{"formula": "Zr6FePd2", "sg": "No. 189", "xc": "r²SCAN", "unscreened free-carrier plasma energy ħω_p [eV]": 2.84, "smallest principal value of unscreened ħω_p [eV]": 2.07, "lowest-energy plasmon [eV]": 12.32, "plasmonic quality factor −ε1/ε2 at 633 nm": 0.25, "fraction of incident sunlight absorbed by an opaque specimen [%]": 36, "daylight transmittance of a 10 nm film [%]": 22}
{"formula": "Ba2Pt6SnB", "sg": "No. 166", "xc": "r²SCAN", "unscreened free-carrier plasma energy ħω_p [eV]": 3.18, "smallest principal value of unscreened ħω_p [eV]": 2.09, "lowest-energy plasmon [eV]": 12.14, "plasmonic quality factor −ε1/ε2 at 633 nm": 0.02, "fraction of incident sunlight absorbed by an opaque specimen [%]": 43, "daylight transmittance of a 10 nm film [%]": 27}